DFT results

| formula | space group | functional | average volume per atom [A^3/atom] |
|---|---|---|---|
| tetragonal AlW3 | P4/mmm, no. 123 | PBEsol | 15 |
| tetragonal PdPtS2 | I4_122, no. 98 | r2SCAN | 19 |